Computed values

formula & space group & functional & mass density [g cm⁻³] & signed distance to the hull of all other phases (positive above) [meV per atom] & E_coh [eV/atom] \\
\hline
PaO(BO3) & Amm2, orthorhombic & r2SCAN+rVV10 & 5.61 & 46 & 7.39 \\